The band of the B-O stretch of OH bonded to B and Hf (mixed with the Si-O stretch of O bonded to B and Si; one mode per cell) at the reacting site after the step B-O-H* + HfCl4 → B-O-HfCl3* + HCl (earlier: BCl3 binds at O-H and loses Cl as HCl, then H2O replaces the grafted group's Cl with OH, releasing HCl (twice)) on Q³ α-cristobalite SiO2(101) surface (4.9 SiOH nm⁻²) (cell covering 1.6 square nanometres) was studied in rev-vdW-DF2 (remark: not checked against measurements; the product may have lower forms), where its IR intensity per cell with the field normal to the surface equals 4.4 km/mol.